First-principles data

| crystal | symmetry | method | CIELAB lightness L* | CIE a* | CIELAB b* (+ yellow, − blue) | C* value in CIELAB color space |
|---|---|---|---|---|---|---|
| Zn5Ni4 | I4/mmm, no. 139 | r2SCAN | 77 | 0.00 | 7 | 7 |
| LaYPt2Ga2 | P-3m1 | r2SCAN | 73 | 6 | 9 | 11 |
| La2PtP | R-3m | r²SCAN+rVV10 | 69 | 1 | -12 | 12 |
| Pd4EuK | F-43m, no. 216 | r2SCAN | 77 | -2 | 0.00 | 2 |
| Ag4Mg3Sc2 | P-3m1, no. 164 | r2SCAN | 77 | 5 | 9 | 10 |
| NiLa | Pnma, no. 62 | r2SCAN | 81 | 1 | 1 | 1 |
| Bi4CuLa2 | P-4m2, no. 115 | r²SCAN+rVV10 | 71 | 0.00 | -2 | 2 |
| Nb5Ru6Ge | Immm | r2SCAN | 81 | 1 | -1 | 1 |
| AlPt3Hf | C2/m, no. 12 | r2SCAN | 76 | 0.00 | 6 | 6 |
| Ni2VGa | P4/mmm | r2SCAN | 78 | -1 | 2 | 2 |
| Sn3Pt12Ti | P4/mmm, no. 123 | r2SCAN | 83 | -2 | 1 | 2 |
| ScYP | I4/mmm, no. 139 | r2SCAN | 66 | 4 | 2 | 4 |
| Rh2Zn3 | P4/m | r2SCAN | 79 | 1 | 5 | 5 |
| In2AuHf | P4/mmm, no. 123 | r2SCAN | 80 | 0.00 | 1 | 1 |
| BaCaPdSi3 | Fmmm | r2SCAN | 67 | 6 | 0.00 | 6 |
| PrZn | Pm-3m | r2SCAN | 79 | -1 | 1 | 1 |